Simulation summary

the gas-phase reaction Sn(iPr)4 → SnH(iPr)3 + propene / CCSD(T)//PBE0-D3(BJ) (remark: not checked against measurements) / ΔH_rxn at 298 K: 93.6 kJ mol⁻¹